RbDyZnTe3 in Cmcm was studied in r2SCAN+rVV10, where its electron DOS effective mass equals 1.1 m_e, its effective density of states in the conduction band at 300 K equals 2.7e+19 cm⁻³, its energy distance from the lowest conduction band to the next equals 0.23 eV, its hole effective mass m_h* equals 0.44 m_e, its m*_DOS,h equals 0.72 m_e and its valence band effective density of states N_v at 300 K equals 1.5e+19 cm⁻³.
Within r2SCAN+rVV10, triclinic C₁₀H₁₂I₂N₂ in P-1 is found to have an electron DOS effective mass of 7.0 m_e, an effective density of states in the conduction band at 300 K of 4.6e+20 cm⁻³, an energy distance from the lowest conduction band to the next of 0.26 eV, a hole effective mass m_h* of 5.7 m_e, a m*_DOS,h of 10 m_e and a valence band effective density of states N_v at 300 K of 8.2e+20 cm⁻³.
C2H2BrN3 in Pbca was studied in r2SCAN+rVV10, where its electron DOS effective mass equals 6.2 m_e, its effective density of states in the conduction band at 300 K equals 3.8e+20 cm⁻³, its energy distance from the lowest conduction band to the next equals 0.00 eV, its hole effective mass m_h* equals 3.8 m_e, its m*_DOS,h equals 3.8 m_e and its valence band effective density of states N_v at 300 K equals 1.9e+20 cm⁻³.
Within r2SCAN, hexagonal barium aluminum nitride Ba₃AlN₃ in P6₃/m is found to have an electron DOS effective mass of 0.32 m_e, an effective density of states in the conduction band at 300 K of 4.5e+18 cm⁻³, an energy distance from the lowest conduction band to the next of 1.45 eV, a hole effective mass m_h* of 1.7 m_e, a m*_DOS,h of 5.3 m_e and a valence band effective density of states N_v at 300 K of 3.1e+20 cm⁻³.
Within r2SCAN, CsCl-type RbF is found to have an electron DOS effective mass of 0.44 m_e, an effective density of states in the conduction band at 300 K of 7.2e+18 cm⁻³, an energy distance from the lowest conduction band to the next of 1.04 eV, a hole effective mass m_h* of 6.7 m_e, a m*_DOS,h of 12 m_e and a valence band effective density of states N_v at 300 K of 1.1e+21 cm⁻³.
tetragonal C₁₂H₁₆AgBF₄N₄O₂ in P-4 was studied in r2SCAN+rVV10, where its electron DOS effective mass equals 10 m_e, its effective density of states in the conduction band at 300 K equals 8.2e+20 cm⁻³, its energy distance from the lowest conduction band to the next equals 0.00 eV, its hole effective mass m_h* equals 5.8 m_e, its m*_DOS,h equals 11 m_e and its valence band effective density of states N_v at 300 K equals 9.7e+20 cm⁻³.
Within r2SCAN+rVV10, rhombohedral TaHSeS in R3m is found to have an electron DOS effective mass of 2.1 m_e, an effective density of states in the conduction band at 300 K of 7.4e+19 cm⁻³, an energy distance from the lowest conduction band to the next of 0.76 eV, a hole effective mass m_h* of 0.76 m_e, a m*_DOS,h of 2.6 m_e and a valence band effective density of states N_v at 300 K of 1e+20 cm⁻³.
trigonal TlMgSbCl₆ in P312 was studied in r2SCAN+rVV10, where its electron DOS effective mass equals 2.2 m_e, its effective density of states in the conduction band at 300 K equals 8e+19 cm⁻³, its energy distance from the lowest conduction band to the next equals 0.17 eV, its hole effective mass m_h* equals 2.1 m_e, its m*_DOS,h equals 2.0 m_e and its valence band effective density of states N_v at 300 K equals 6.9e+19 cm⁻³.
Within r2SCAN, orthorhombic SrLaCuAlO₅ in Pbcm is found to have an electron DOS effective mass of 2.1 m_e, an effective density of states in the conduction band at 300 K of 7.8e+19 cm⁻³, a ΔE to next CB (same spin) of 0.51 eV, a hole effective mass m_h* of 0.58 m_e, a m*_DOS,h of 1.8 m_e and a valence band effective density of states N_v at 300 K of 6e+19 cm⁻³.
Within r2SCAN+rVV10, orthorhombic barium magnesium telluride BaMgTe₂ in Pnma is found to have an electron DOS effective mass of 0.43 m_e, an effective density of states in the conduction band at 300 K of 7e+18 cm⁻³, an energy distance from the lowest conduction band to the next of 0.48 eV, a hole effective mass m_h* of 0.52 m_e, a m*_DOS,h of 1.9 m_e and a valence band effective density of states N_v at 300 K of 6.5e+19 cm⁻³.
Within r2SCAN+rVV10, trigonal cesium rubidium hydride CsRb₂H₃ in P-3m1 is found to have an electron DOS effective mass of 1.1 m_e, an effective density of states in the conduction band at 300 K of 3e+19 cm⁻³, an energy distance from the lowest conduction band to the next of 0.97 eV, a hole effective mass m_h* of 0.95 m_e, a m*_DOS,h of 1.6 m_e and a valence band effective density of states N_v at 300 K of 4.9e+19 cm⁻³.
Within r2SCAN, monoclinic rubidium lithium osmium oxide Rb₃LiOsO₄ in C2/c is found to have an electron DOS effective mass of 13 m_e, an effective density of states in the conduction band at 300 K of 1.2e+21 cm⁻³, a ΔE to next CB (same spin) of 0.00 eV, a hole effective mass m_h* of 42 m_e, a m*_DOS,h of 18 m_e and a valence band effective density of states N_v at 300 K of 1.9e+21 cm⁻³.
Within r2SCAN+U, Zn2NiTeO6 in C2/c is found to have an electron DOS effective mass of 0.17 m_e, an effective density of states in the conduction band at 300 K of 1.8e+18 cm⁻³, a ΔE to next CB (same spin) of 2.43 eV, an exchange splitting between the conduction band minima of the two spin channels of 0.08 eV, a hole effective mass m_h* of 4.8 m_e and a m*_DOS,h of 5.3 m_e.
monoclinic strontium gallium fluoride SrGaF₅ in C2/c was studied in r2SCAN, where its electron DOS effective mass equals 0.58 m_e, its effective density of states in the conduction band at 300 K equals 1.1e+19 cm⁻³, its energy distance from the lowest conduction band to the next equals 2.73 eV, its hole effective mass m_h* equals 16 m_e, its m*_DOS,h equals 15 m_e and its valence band effective density of states N_v at 300 K equals 1.4e+21 cm⁻³.
Within r2SCAN, monoclinic copper mercury plutonium oxide CuHgPuO₅ in C2/c is found to have an electron DOS effective mass of 2.8 m_e, an effective density of states in the conduction band at 300 K of 1.2e+20 cm⁻³, a ΔE to next CB (same spin) of 0.11 eV, an exchange splitting between the conduction band minima of the two spin channels of 1.11 eV, a hole effective mass m_h* of 3.7 m_e and a m*_DOS,h of 4.1 m_e.
K5NaO2Br2 in Amm2 was studied in r2SCAN+rVV10, where its electron DOS effective mass equals 0.39 m_e, its effective density of states in the conduction band at 300 K equals 6e+18 cm⁻³, its energy distance from the lowest conduction band to the next equals 1.61 eV, its hole effective mass m_h* equals 2.2 m_e, its m*_DOS,h equals 6.4 m_e and its valence band effective density of states N_v at 300 K equals 4.1e+20 cm⁻³.
Within r2SCAN, orthorhombic K₅(PO₄)F₂ in Amm2 is found to have an electron DOS effective mass of 0.62 m_e, an effective density of states in the conduction band at 300 K of 1.2e+19 cm⁻³, an energy distance from the lowest conduction band to the next of 1.89 eV, a hole effective mass m_h* of 7.5 m_e, a m*_DOS,h of 19 m_e and a valence band effective density of states N_v at 300 K of 2e+21 cm⁻³.
Within r2SCAN+rVV10, triclinic C₈H₁₅NO₂ in P-1 is found to have an electron DOS effective mass of 7.2 m_e, an effective density of states in the conduction band at 300 K of 4.8e+20 cm⁻³, an energy distance from the lowest conduction band to the next of 0.12 eV, a hole effective mass m_h* of 18 m_e, a m*_DOS,h of 16 m_e and a valence band effective density of states N_v at 300 K of 1.6e+21 cm⁻³.
tetragonal magnesium titanium oxide MgTiO₃ in I4/mcm was studied in r2SCAN, where its electron DOS effective mass equals 3.1 m_e, its effective density of states in the conduction band at 300 K equals 1.4e+20 cm⁻³, its energy distance from the lowest conduction band to the next equals 0.10 eV, its hole effective mass m_h* equals 0.90 m_e, its m*_DOS,h equals 5.2 m_e and its valence band effective density of states N_v at 300 K equals 3e+20 cm⁻³.
Within r2SCAN, monoclinic LaCm₃(PO₄)₄ in Cm is found to have an electron DOS effective mass of 25 m_e, an effective density of states in the conduction band at 300 K of 3.1e+21 cm⁻³, a ΔE to next CB (same spin) of 0.00 eV, an exchange splitting between the conduction band minima of the two spin channels of 0.19 eV, a hole effective mass m_h* of 28 m_e and a m*_DOS,h of 21 m_e.
monoclinic silver zinc fluoride Ag₃ZnF₈ in Cm was studied in r2SCAN, where its electron DOS effective mass equals 13 m_e, its effective density of states in the conduction band at 300 K equals 1.1e+21 cm⁻³, its ΔE to next CB (same spin) equals 0.09 eV, its hole effective mass m_h* equals 7.8 m_e, its m*_DOS,h equals 9.7 m_e and its valence band effective density of states N_v at 300 K equals 7.5e+20 cm⁻³.
triclinic C₁₂H₁₃N₂O₈V in P-1 was studied in r2SCAN+rVV10, where its electron DOS effective mass equals 5.2 m_e, its effective density of states in the conduction band at 300 K equals 3e+20 cm⁻³, its energy distance from the lowest conduction band to the next equals 0.15 eV, its hole effective mass m_h* equals 30 m_e, its m*_DOS,h equals 14 m_e and its valence band effective density of states N_v at 300 K equals 1.3e+21 cm⁻³.
monoclinic C₁₁H₁₂F₂N₄O₃ in P2₁ was studied in r2SCAN+rVV10, where its electron DOS effective mass equals 8.5 m_e, its effective density of states in the conduction band at 300 K equals 6.2e+20 cm⁻³, its energy distance from the lowest conduction band to the next equals 0.01 eV, its hole effective mass m_h* equals 7.8 m_e, its m*_DOS,h equals 6.9 m_e and its valence band effective density of states N_v at 300 K equals 4.5e+20 cm⁻³.
Within r2SCAN+rVV10, rhombohedral thallium strontium indium iodide Tl₂SrInI₆ in R3 is found to have an electron DOS effective mass of 8.6 m_e, an effective density of states in the conduction band at 300 K of 6.3e+20 cm⁻³, a ΔE to next CB (same spin) of 2.28 eV, a hole effective mass m_h* of 7.3 m_e, a m*_DOS,h of 3.9 m_e and a valence band effective density of states N_v at 300 K of 1.9e+20 cm⁻³.